Simulation summary

Formula & System & Functional & Remark & Bond-averaged ICOHP before surface treatment for the retained back bonds to titanium of a raised surface oxygen atom binding 2 added H [eV] & Average ICOHP of the intact O–Ti back bonds after modification for a lifted surface O atom bonded to 2 added H [eV] \\
\hline
fluorinated rutile-phase TiO2(110) in a rearranged configuration with bridging and terminal fluorine, at an adsorbed HF loading of 7.0/nm² & 1.15 nm^2 surface supercell & r2SCAN+rVV10 & a rebuilt layer, which a real surface needn't reach; from a provisional projection; sensitive to the slab's thickness & -4.56 & -2.79 \\